bare W(110) versus methylated amorphous SiO2 (a model of SiOCH), with 2.8 Si-CH3 and 1.4 OH per nm², initial uptake of pentakis(dimethylamido)tantalum after the inhibitor acetylacetone (enol) (100 Pa; a layer with a one-molecule gap in each cell wherever it stays), precursor at 10 Pa; transition-state theory on rev-vdW-DF2//r2SCAN+rVV10 (no better than guessing on published processes) (remark: this method missed its lab check on sticking probabilities; first steps on ideal surfaces, not a film's selectivity; one patch of a glass that a learned potential made; the slab may have a lower form; this approach missed its lab check on selectivity; uptake on W(110) is rough); log10 of the uptake rate on W(110) over that on SiOCH (150 °C) -16.0; log10 of the uptake rate on W(110) over that on SiOCH (250 °C) -15.0